Compound; Space group; System; Functional; Remark; Result
LiFeAs; P4/nmm; (100) surface, 5.7 Å film; DFT (PBEsol); -; work function 4.1 eV
cubic intermetallic Ag3Zn; Pm-3m, No. 221; (111) surface, 4.6 Å thick; DFT (PBEsol); -; work function 4.6 eV
trigonal ordered Ba0.5Sr0.5Cd2As2; P-3m1, No. 164; neutral Cd(As) defect (4-fold site), relative to the pure elements, supercell of 30 atoms; DFT (PBE); -; formation energy 2.4 eV
CaZn2Sb2; P-3m1; Sr substituting for Ca, 1 in 6; r2SCAN meta-GGA; doubtful: it includes the strain energy of another functional's geometry; substitution energy -0.2 eV
cubic ordered K0.75Rb0.25NaTe; P-43m, No. 215; -; r2SCAN meta-GGA; doubtful; hole mass (harmonic mean over directions) 8.022 m_e
TiNbO4 (titanium niobium oxide); -; film, in (100) orientation,, approximately 10 Å in thickness, {110}-oriented with respect to the parent tetragonal axes; DFT (PBEsol); -; "lattice constant a 2.956 Å; lattice constant b 6.755 Å; mean distance to the nearest neighbour 1.917 Å; height between the outermost atoms 9.118 Å"
tetragonal ordered In0.5Ga0.25Al0.25Sb; P-4m2, No. 115; Mg(Ga) defect, substitution level 1/4; r2SCAN meta-GGA; -; substitution energy 0.1 eV
monoclinic HgP4 (mercury phosphide); P21/c, No. 14; neutral V(P) defect (next to 2 P), 40-atom simulation cell, P-rich chemical potentials; PET-OMat-S+D3(BJ) (machine-learned potential); doubtful: it relaxed to a cell whose proportions differ from the given one's by over 8%; formation energy 0.7 eV
Ge2STe; Cm; -; DFT (PBE); -; "lattice constant a 7.470 Å; lattice constant b 4.031 Å; lattice constant c 6.892 Å; density 5.154 g/cm³; mean distance to the nearest neighbour 2.601 Å; β of the conventional cell 108.8 °"
ordered Sb2Se0.5Te2.5; -; 2D form; DFT (PBE); -; ionization potential 5.0 eV
rhombohedral ScBi2AlO6 (scandium bismuth aluminum oxide); R3, No. 146; neutral V(Al) defect, relative to the pure elements, supercell of 40 atoms; r2SCAN meta-GGA; -; formation energy 11.2 eV
Ta2W2CN3; Imm2; (100) surface, 5.8 Å film; DFT (PBEsol); -; work function 4.6 eV